Calculated properties

According to PBEsol on HSE06 geometries, the aluminum–zirconium complex (Al_Hf–Zr_Hf) in monoclinic hafnium(IV) oxide (charge 0, spin 1/2, about C1 symmetry, nucleus: Hf with 7 O at 2.02 to 2.29 Å, 2.29 Å from the atom with the most spin) (remark: a lower, rearranged state exists; the isotropic part lacks core polarization) has a ¹⁷⁷Hf isotropic hyperfine parameter a_iso of -12.4 MHz and an axial part (A∥ − A_iso)/2 of the ¹⁷⁷Hf hyperfine tensor of -0.52 MHz.